Formula & Symmetry & Case & Functional & Remark & Result \\
\hline
MoF6(ads) → MoF5(ads) + F(ads) on hexagonal MoSi2(10-11) (Si termination) & - & - & RPBE//rev-vdW-DF2 & the surface itself rearranges & activation barrier from the adsorbed reactant 0.85 eV; energy of the transition state relative to the gas-phase reactant -0.10 eV \\
Ruddlesden-Popper Sr3Ti2O7 & - & (001) film at -1% biaxial strain, space group I4/mmm & HSE06 on r2SCAN+rVV10 geometries & not checked against measurements & theoretical band gap 3.54 eV \\
Si2CN4 & Aea2, orthorhombic & point defect Gd_Si & HSE06 & not checked against measurements & lowest stable charge -1 e \\
amorphous HfSiO4 network & - & one triplet O2 molecule, most stable site in a single supercell, center 2.68 Å from the nearest unperturbed host atom, shortest guest–host distance d(O–O) = 2.68 Å, static & r2SCAN+rVV10 & a learned potential made the glass; the search can miss sites where the gas takes an electron or reacts & Bader charge of the molecule -0.04 e; share of the free molecule's spin that stays on it 0.98; bond length in the molecule 1.223 Å; largest displacement of an atom of the glass 0.09 Å; strain energy of the glass 0.04 eV \\
dissociation of adsorbed MoO2(C2H5)I into adsorbed MoO2(C2H4)I and H on Mo(110) & - & - & rev-vdW-DF2 & this method puts whole depositions too far uphill & reaction energy (each species adsorbed separately) -0.65 eV \\
the (22-43)[1-100] symmetric tilt grain boundary in hcp Re & - & - & RPBE & not checked against measurements; may depend on the cell's size & work of separation 5.10 J/m² \\
adsorbed AlH3I on Al-terminated Al3Ti(110) & - & - & r2SCAN+rVV10//rev-vdW-DF2 & the same calculation in rev-vdW-DF2 missed its lab check; some starts fell apart, so it may be short-lived & formation energy (against Al(s), HI(g) and H2(g)) -2.34 eV \\
low-density amorphous InGaZnO4 (5.24 g/cm³) & - & In atom (with a share of the trapped electrons; neighbours O at 2.15, 2.29, 2.31 and 2.54 Å; nearest metal In at 2.86 Å; 3.44 Å from the defect) at interstitial H (charge -1; as a hydroxyl; nearest metals In at 2.6 Å, Zn at 2.6 Å, Ga at 3.0 Å, Ga at 3.0 Å and Ga at 3.1 Å) & HSE06 on r2SCAN geometries & such values missed their lab check, which had only other elements; a learned potential made the glass; metals trap two of the electrons, and in HSE06 such forms are almost never as stable as charge +1 & quadrupole coupling C_Q of ¹¹⁵In -398 MHz; field-gradient asymmetry η 0.76 \\
clean (0001) face of Al2O3 in the alpha phase & - & C atom (bonded to 3 H and Al, and to Al of the surface; one of 2 alike) of intact adsorbed AlMe2Cl, coverage 0.73 × 10¹⁴ cm⁻² & HSE06 ΔSCF on r2SCAN+rVV10 geometries & not checked against measurements & core-level C 1s binding-energy shift (relative to C bonded to 3 H and Al in gaseous AlMe2Cl) -0.41 eV \\
amorphous Si3N4 network & - & reaction Si-N + HF → Si-F + H-N of one molecule with one Si-N bond, one bond chosen for a low-lying TS, d(Si–N) = 1.78 Å, ∠Si–N–Si = 116° and 125° from this bond, 4 N on the attacked Si, 3 Si on the leaving N & r2SCAN on r2SCAN+rVV10 geometries & barely checked against measurements; a learned potential made the glass; probably about 0.2 eV too low, to judge by coupled cluster on molecules; the attacked bond doesn't fully break & transition-state energy (relative to the free gas and the empty glass) 0.39 eV \\
Si(100) (2×1) reconstructed surface with every dimer atom capped by one H & - & reaction AcOH → OAc* + H* (by O-H scission, opening one of the surface's Si-Si bonds; AcOH = acetic acid), 1.18 nm² supercell, gas pressure 10 Pa & transition-state theory on r2SCAN+rVV10 & this method missed its lab check on sticking probabilities; with estimated vibrations & log10 of the prefactor of the reaction from the adsorbed state in s⁻¹ (250 °C) 11.8; log10 of the rate constant of the reaction from the adsorbed state in s⁻¹ (250 °C) -2.0 \\
gas-phase reaction SiMe2(NMe2)2 → SiHMe2(NMe2) + MeN=CH2 & - & - & PBE0-D3(BJ) & - & magnitude of the transition state's imaginary frequency 613 cm-1; C-H distance in the transition state (breaking bond) 1.461 Å; Si-N distance in the transition state (breaking bond) 2.256 Å; Si-H distance in the transition state (forming bond) 1.662 Å \\
amorphous WO3 with an OH density of 4.1 nm⁻², as a model of native W oxide & - & reaction O-H* + HfCl4 → O-HfCl3* + HCl at a full inhibitor layer of bis(dimethylamino)dimethylsilane (bound by SiMe2(NMe2)2 + 2 H* → SiC4H13N* + C2H7N; 2.0 per nm²), less one molecule per cell,, 1.46 nm² surface unit cell & optB88-vdW//r2SCAN+rVV10 & not checked against measurements; an unconfirmed saddle; one patch of a glass that a learned potential made & transition-state energy (relative to the separated reactants) -1.40 eV; activation barrier (from the adsorbed state) 0.62 eV; shift of the transition-state energy by the inhibitor (inhibited less uninhibited surface, each at its best site) -0.61 eV \\
In-Ga-Zn oxide (amorphous, 1:2:1 metal atomic ratio) & - & Ga atom (neighbours O at 1.79, 1.80 and 1.86 Å; nearest metal Ga at 3.03 Å; 2.61 Å from the defect) at an O vacancy holding one H (charge 0; as H on metal; the missing O was bonded to 1 In and 2 Ga; nearest metals Ga at 1.9 Å, In at 2.1 Å, Ga at 2.6 Å, Zn at 2.7 Å and In at 3.3 Å) & LAK on r2SCAN geometries & a learned potential made the glass; this form is never the stable one in HSE06 & net s spin on the atom (in its PAW sphere) 0.030 electrons; net p spin on the atom (in its PAW sphere) 0.052 electrons; net d spin on the atom (in its PAW sphere) 0.012 electrons \\
BF3 adsorbed on bare monoclinic HfO2(-111) & - & coverage 0.76 per nm², intact & r2SCAN+rVV10 & - & deformation energy of the surface 1.06 eV; deformation energy of the adsorbate 2.64 eV; interaction energy of the deformed adsorbate and surface -6.26 eV; nonlocal dispersion term of the adsorption energy -0.27 eV; zero-point energy change on adsorption 0.03 eV; highest harmonic wavenumber of the adsorbate 1296 cm-1 \\
ruthenium interstitial in amorphous TaN & - & geometry-optimized from the largest cavities, site average & r2SCAN & a learned potential made the glass & Bader charge of Ru (at rest) -0.23 e; Bader volume of Ru (at rest) 17.0 Å³; magnetic moment of Ru (at rest) 0.0 μB; distance from Ru to its nearest atom (at rest) 2.06 Å \\
cubic Y2O3 & - & point defect F_O, lowest-energy configuration for each charge state & r2SCAN & not checked against measurements & relaxation volume (charge -1, Fermi level at the valence band top) 6.0 Å³; relaxation volume (charge -1, Fermi level at the conduction band bottom) 1.7 Å³; slope of the formation energy with tensile biaxial strain in the (001) plane (charge -1, Fermi level at the valence band top, minimum over orientations) -69 meV/%; slope of the formation energy with tensile biaxial strain in the (001) plane (charge -1, Fermi level at the valence band top, maximum over orientations) -46 meV/%; slope of the formation energy with tensile strain under uniaxial stress along [110] (charge -1, Fermi level at the valence band top, minimum over orientations) -28 meV/%; slope of the formation energy with tensile strain under uniaxial stress along [110] (charge -1, Fermi level at the valence band top, maximum over orientations) -14 meV/% \\
O + Hf system (two neutral atoms in free space) & - & lowest-energy electronic state found & scalar-relativistic r2SCAN & - & energy of the next electron configuration found above the lowest (1 Å apart) 0.14 eV; energy of the next electron configuration found above the lowest (1.1 Å apart) 0.28 eV; energy of the next electron configuration found above the lowest (1.2 Å apart) 0.57 eV; energy of the next electron configuration found above the lowest (1.3 Å apart) 0.72 eV; energy of the next electron configuration found above the lowest (1.4 Å apart) 0.77 eV; energy of the next electron configuration found above the lowest (1.5 Å apart) 0.76 eV \\
α-cristobalite SiO2(101) with 4.9 single silanols per nm² & - & Ta atom (bonded to 5 F, and to O of the surface) of intact adsorbed TaF5, coverage 0.61 per nm² & r2SCAN ΔSCF on r2SCAN+rVV10 geometries & not checked against measurements; less sure, as electrons probably drifted into a level that the hole pulls down; less sure for a transition metal in a compound & core-level Ta 4f7/2 binding-energy shift (relative to Ta bonded to 5 F in gaseous TaF5) -1.32 eV; final-state (screening) part of the Ta 4f7/2 shift (relative to Ta bonded to 5 F in gaseous TaF5) -0.93 eV \\
gas-phase abstraction from WOCl4 by SiH3 to form WOCl3 and SiH3Cl & - & - & collision theory for hard spheres 5 Å across & not checked against measurements; no saddle was found, and the real rate may be far lower & log10 of an upper bound on the rate constant in cm³ molecule⁻¹ s⁻¹ (100 °C, high-pressure limit) -9.4; log10 of an upper bound on the rate constant in cm³ molecule⁻¹ s⁻¹ (200 °C, high-pressure limit) -9.3; log10 of an upper bound on the rate constant in cm³ molecule⁻¹ s⁻¹ (300 °C, high-pressure limit) -9.3; log10 of an upper bound on the rate constant in cm³ molecule⁻¹ s⁻¹ (400 °C, high-pressure limit) -9.3 \\
amorphous oxide of In and Zn in the atomic ratio 1:1 & - & O atom (of those within 4 Å) whose 1s level changes most at an O vacancy holding one H (charge -1; with two electrons trapped on metals) & LAK ΔSCF on r2SCAN geometries & not checked against measurements; a learned potential made the glass; most sites may ionize in a larger cell; some sites aren't minima in HSE06; most sites are probably less stable than at charge +1 & scatter (1σ) of the core-level O 1s binding-energy shift (over 5 sites) 0.69 eV \\
gaseous GaF2(NCMe) & - & name: (acetonitrile)difluorogallium & ωB97M-V//ωB97X-D3(BJ) & not checked against measurements & adiabatic electron affinity (the anion is in loosely held pieces) 2.96 eV \\
CHNH2 adsorbed on Ni/Si-terminated NiSi(111) & - & - & rev-vdW-DF2 & - & shortest bond from adsorbate C to surface Si 1.93 Å; shortest bond from adsorbate N to surface Si 2.00 Å; C-H bond length within the adsorbate 1.10 Å; C-N bond length within the adsorbate 1.52 Å; N-H bond length within the adsorbate 1.03 Å \\
Ru & P63/mmc, hexagonal & bound pair of Ru vacancies & RPBE & not checked against measurements & binding energy (positive if they attract) (2 × Ru vacancy) 0.27 eV \\
perovskite compound SrHfO3 & - & pseudomorphic (001) layer, equibiaxial strain -3%, crystal symmetry I4/mcm & r2SCAN+rVV10 & not checked against measurements & mean bond length of Sr 2.681 Å; shortest bond of Sr 2.562 Å; effective coordination number of Sr 8.6; largest displacement of Sr from its ideal site 0.00 Å; mean bond length of Hf 2.056 Å; shortest bond of Hf 2.040 Å \\
wurtzite-type AlN with indium substituted on 12.5% and yttrium on 12.5% of the cation sites & - & zero external stress, random alloy modelled by one Al36In6Y6N48 SQS & r2SCAN+rVV10 & - & volume per cation site 23.44 Å³; c/a ratio 1.587; mean internal parameter u 0.3846 \\
monoclinic (P21/c) ZrO2 with La on 12.5% of the cation sites and F on 6.25% of the anion sites & - & stress-free, one quasi-random Zr28La4O60F4 cell & HSE06 & not checked against measurements & mean optical permittivity 4.32 \\
zinc-doped ZrO2 in the polar Pca2_1 phase, Zn on 6.25% of cation sites with compensating V_O on 3.12% of O sites & - & unstressed, one Zr30Zn2O62 SQS, uniform polarization inversion, polar → tetragonal → reversed polar & HSE06 on r2SCAN+rVV10 geometries & not checked against measurements & switching barrier 14.8 meV per formula unit \\
gaseous Pt(PF3)2 & - & name: bis(trifluorophosphine)platinum & ωB97M-V//ωB97X-D3(BJ) & not checked against measurements & vertical ionization energy 9.08 eV; adiabatic ionization energy 8.39 eV; vertical electron affinity 0.66 eV; adiabatic electron affinity 1.05 eV; anion vertical detachment energy 1.36 eV \\
gaseous SnCl2⁺ & - & doublet, cation of: tin dichloride & ωB97X-D3(BJ) & - & Sn-Cl distance (center to ligand) 2.255 Å; Cl-Sn-Cl angle 119 degrees \\
aqueous half-reaction [Ti(OH)4(H2O)2] + e⁻ ⇌ [Ti(OH)4(H2O)]⁻ + H2O & - & - & LC-ωPBE-D3(BJ)/SMD//B3LYP-D4 with no outer waters and a literature proton hydration energy & the same calculation in ωB97M-V/SMD missed its lab check; the method's mean absolute error on like measurements is 0.44 V & standard reduction potential vs SHE -0.90 V \\
the second transition state in the aqueous cleavage of the Si-Si bond of Si(OH)3-SiH3 (a cluster model of silicon) by water & - & 4 further explicit waters, in pure water, associative path; at this point: Si-Si breaks and 2 H transfers & B3LYP-D4/C-PCM & - & Si-Si distance (bond to the leaving group) 3.077 Å; magnitude of the imaginary frequency 130 cm-1 \\